Q: What does HSE06, as a correction to r²SCAN+rVV10 give for a (001) slab of ZnAs (space group Pbca) (against: GaAs) (remark: about 0.4 eV less on a face of like energy)?
A: The HSE06-calculated ionization energy (IE) is 4.81 eV and the electron affinity (EA) from the HSE06 hybrid functional is 3.90 eV.

Q: What does HSE06, as a correction to r²SCAN+rVV10 give for the (010) surface of Cu2CdSiSe4 (space group Pmn21)?
A: The HSE06-calculated ionization energy (IE) is 5.55 eV and the electron affinity (EA) from the HSE06 hybrid functional is 3.94 eV.

Task: estimate the HSE06, as a correction to r²SCAN+rVV10 result for a (001) slab of Cu2ZnSiSeS3 (space group Cm).
Answer: HSE06-calculated ionization energy (IE) 5.27 eV and electron affinity (EA) from the HSE06 hybrid functional 2.95 eV

Q: What does HSE06, as a correction to r²SCAN+rVV10 give for a (100) slab of Cd5OS4 (space group I-4m2)?
A: The HSE06-calculated ionization energy (IE) is 6.61 eV and the electron affinity χ of the lowest-energy surface calculated with HSE06 is 4.79 eV.

Task: estimate the HSE06, as a correction to r²SCAN+rVV10 result for the (20-1) surface of TlCr3S5 (space group C2/m) (remark: about 0.5 eV more on a face of like energy).
Answer: HSE06-calculated ionization energy (IE) 5.33 eV and electron affinity (EA) from the HSE06 hybrid functional 3.71 eV

Task: estimate the HSE06, as a correction to r²SCAN+rVV10 result for a (11-20) slab of CdGa4P4S (space group R3m).
Answer: HSE06-calculated ionization energy (IE) 5.76 eV and electron affinity χ of the lowest-energy surface calculated with HSE06 3.42 eV

Q: What does HSE06, as a correction to r²SCAN+rVV10 give for a (001) slab of BaSn2Cl6 (space group C2/m)?
A: The HSE06-calculated ionization energy (IE) is 6.40 eV and the electron affinity χ of the lowest-energy surface calculated with HSE06 is 2.49 eV.

Task: estimate the HSE06, as a correction to r²SCAN+rVV10 result for the (11-20) surface of K2HfO3 (space group P63/mcm).
Answer: HSE06-calculated ionization energy (IE) 4.62 eV and electron affinity χ of the lowest-energy surface calculated with HSE06 -1.30 eV

Q: What does HSE06, as a correction to r²SCAN+rVV10 give for a (11-1) slab of ordered Cd0.5Zn0.5Te0.25Se0.75 (space group C2)?
A: The HSE06-calculated ionization energy (IE) is 6.02 eV and the electron affinity χ of the lowest-energy surface calculated with HSE06 is 4.17 eV.

Q: What does HSE06, as a correction to r²SCAN+rVV10 give for a (110) slab of Ag3InGa2Se6 (space group I-4)?
A: The HSE06-calculated ionization energy (IE) is 6.00 eV and the electron affinity χ of the lowest-energy surface calculated with HSE06 is 4.65 eV.

Task: estimate the HSE06, as a correction to r²SCAN+rVV10 result for a (010) slab of CdSnSbAs (space group Cc) (atoms: as cut).
Answer: HSE06-calculated ionization energy (IE) 4.92 eV and electron affinity (EA) from the HSE06 hybrid functional 4.55 eV

Task: estimate the HSE06, as a correction to r²SCAN result for the (100) surface of two-layer pseudowollastonite (CaSiO3) (space group C2/c) (against: GaN).
Answer: HSE06-calculated ionization energy (IE) 7.07 eV and electron affinity (EA) from the HSE06 hybrid functional 0.53 eV

Q: What does HSE06, as a correction to r²SCAN+rVV10 give for a (100) slab of K2MoF5 (space group C2/c)?
A: The HSE06-calculated ionization energy (IE) is 4.08 eV and the electron affinity χ of the lowest-energy surface calculated with HSE06 is 0.09 eV.

Task: estimate the HSE06, as a correction to r²SCAN+rVV10 result for the (010) surface of ZnHfN2 (space group Pna21).
Answer: HSE06-calculated ionization energy (IE) 4.87 eV and electron affinity χ of the lowest-energy surface calculated with HSE06 1.16 eV

Task: estimate the HSE06, as a correction to r²SCAN+rVV10 result for the (100) surface of NaLiTe (space group Pnma) (remark: about 0.9 eV more on a face of like energy).
Answer: HSE06-calculated ionization energy (IE) 3.63 eV and electron affinity χ of the lowest-energy surface calculated with HSE06 0.17 eV

Task: estimate the HSE06, as a correction to r²SCAN result for a (111) slab of Ca2ZrO4 (space group Pbam).
Answer: HSE06-calculated ionization energy (IE) 6.00 eV and electron affinity (EA) from the HSE06 hybrid functional 0.53 eV

Task: estimate the HSE06, as a correction to r²SCAN+rVV10 result for a (110) slab of Zn4B6O12Se (space group I-43m) (remark: a learned potential puts a cut that couldn't be used 0.18 J/m² lower).
Answer: HSE06-calculated ionization energy (IE) 8.49 eV and electron affinity χ of the lowest-energy surface calculated with HSE06 2.24 eV

Task: estimate the HSE06, as a correction to r²SCAN+rVV10 result for a (0001) slab of CaBi2Se4 (space group R-3m).
Answer: HSE06-calculated ionization energy (IE) 5.87 eV and electron affinity (EA) from the HSE06 hybrid functional 4.70 eV

Task: estimate the HSE06, as a correction to r²SCAN+rVV10 result for a (10-14) slab of kutnahorite (CaMn(CO3)2).
Answer: HSE06-calculated ionization energy (IE) 6.45 eV and electron affinity χ of the lowest-energy surface calculated with HSE06 1.00 eV

Task: estimate the HSE06, as a correction to r²SCAN+rVV10 result for a (110) slab of ordered ZnTe0.75Se0.25 (space group P-43m).
Answer: HSE06-calculated ionization energy (IE) 5.71 eV and electron affinity χ of the lowest-energy surface calculated with HSE06 3.56 eV

Task: estimate the HSE06, as a correction to r²SCAN+U+rVV10 result for a (110) slab of Ni2Mn3O8 (space group C2/m).
Answer: HSE06-calculated ionization energy (IE) 7.46 eV and electron affinity (EA) from the HSE06 hybrid functional 4.59 eV

Q: What does HSE06, as a correction to r²SCAN+rVV10 give for the (01-12) surface of Ra3Lu4O9 (space group R-3)?
A: The HSE06-calculated ionization energy (IE) is 4.89 eV and the electron affinity (EA) from the HSE06 hybrid functional is 0.27 eV.

Q: What does HSE06, as a correction to r²SCAN+rVV10 give for a (10-11) slab of K4Hf5O12 (space group P-3m1) (remark: about 0.7 eV more on a face of like energy)?
A: The HSE06-calculated ionization energy (IE) is 5.84 eV and the electron affinity χ of the lowest-energy surface calculated with HSE06 is 1.12 eV.

Q: What does HSE06, as a correction to r²SCAN+rVV10 give for a (001) slab of ordered CuAlTe0.5Se1.5 (space group C2)?
A: The HSE06-calculated ionization energy (IE) is 5.80 eV and the electron affinity (EA) from the HSE06 hybrid functional is 3.69 eV.